First-principles data

According to DFT-r2SCAN, FePd5Au2 (I4/mmm) has an average Fe Bader charge of 0.90 e, an average Pd Bader charge of -0.06 e and an average Au Bader charge of -0.30 e.
According to r2SCAN with spin–orbit coupling, C24H40N2O12 (P-1) has a valence-band spin-splitting energy of 0.00 meV, a linear spin-splitting coefficient for holes of 0.00 eV Å, an energy separation of the spin-split conduction bands of 0.00 meV and a CB spin-splitting coefficient α of 0.00 eV Å.
At the DFT-r2SCAN level, BaLiMnS3 (P21/m) shows an energy above hull (E_hull) of 29 meV atom⁻¹, an E_coh of 4.19 eV atom⁻¹ and a density of 3.76 g/cm³.
At the DFT-r2SCAN level, C5NbTi5 (C2/m) shows an average interband dielectric loss factor ε″ over the 800–2500 nm band of 27.
According to DFT-r2SCAN, BaCa3Pt (Pm-3m) has a σ_abs/V for a small spherical nanoparticle in water at λ = 400–700 nm of 35 μm²/μm³ and a σ_abs/V for a small spherical nanoparticle in water at λ = 700–1350 nm of 7.7 μm²/μm³.
According to DFT-r2SCAN, Co2Nb3Si (Fd-3m) has a free-carrier plasma frequency of 1.74 eV, a square root of the mean-square Fermi velocity of 1.51 ×10⁵ m/s, a product of resistivity and mean free path of 27.1 ×10⁻¹⁶ Ω m² and a spin polarisation of the current of 24 %.
According to DFT-r2SCAN, Ca2Ag2Zn (P4/mbm) has a ħω_p (intraband, unscreened) of 5.31 eV, a lowest plasmon energy of 9.36 eV, a negative of the ratio of the real to the imaginary part of the permittivity at 633 nm of 1.8, a solar absorptance of an opaque sample of 23 %, a light transmittance τv of a 10 nm layer of 43 % and a spectral width of the hyperbolic regime of 0.00 eV.
According to r2SCAN+rVV10, Y6GeSb3Se2 (C2/m) has a L* of 66, an a* coordinate in CIELAB color space of 1, a b* coordinate in CIELAB colour space of 2 and a CIELAB chroma of 2.
At the DFT-r2SCAN level, K2SnSi3O9 (P63/m) shows a shear modulus μ of 45.1 GPa, an elastic modulus of 114 GPa, a Poisson coefficient of 0.26, a density of 3.43 g/cm³, a K of 77.5 GPa and an elastic anisotropy index Aᵁ of 0.27.
According to DFT-r2SCAN, CoMo2Rh5 (Amm2) (remark: metallic, and in good metals electrons carry most of the heat) has a ratio of bulk to shear moduli (K/G) of 2.08, a longitudinal speed of sound of 6.28 km s⁻¹, a vt of 3.40 km s⁻¹, an average speed of sound of 3.79 km s⁻¹, a Debye temperature TD of 472 K and a κ_min of 1.3 W/(m K).
According to DFT-r2SCAN, V2BC (Cmcm) has a R(450 nm) of 46 %, a R(550 nm) of 52 %, a R(633 nm) of 58 % and a R(650 nm) of 59 %.
According to DFT-r2SCAN, MnScSi2Zr (C2/m) has a magnitude of CQ(Zr) of 17.5 MHz, a maximum zirconium nuclear quadrupole resonance (NQR) frequency of 5.14 MHz, an EFG tensor eigenvalue Vzz for Mn of -2.16 ×10²¹ V/m², an EFG asymmetry (Mn) of 0.27, a magnitude of CQ(Mn) of 17.2 MHz and a maximum manganese nuclear quadrupole resonance (NQR) frequency of 5.10 MHz.
At the r2SCAN+U level, La2CoMnO6 (lanthanum cobalt manganite) (R-3) shows a pressure coefficient of the band gap dE_g/dP of 2.2 meV/GPa, a computed bandgap volume deformation potential αV of -0.38 eV, a computed direct band gap deformation potential ∂Eg,dir/∂ln V of -0.70 eV, a log-log slope of magnetic moment versus volume of 0.21 and a K of 174 GPa.
According to DFT-r2SCAN, Mo8TaTi3 (Immm) has an average interband dielectric loss factor ε″ over the 800–2500 nm band of 41.
At the DFT-r2SCAN level, ScY2Zn2 (Immm) shows a worst-axis resistivity scaling figure of merit ρ0 × λ of 31.7 ×10⁻¹⁶ Ω m² and a spin polarisation of the current of 5 %.
At the DFT-HSE06 level, BiInNa2O4 (P2/m) shows a computed electronic band gap of 2.9 eV.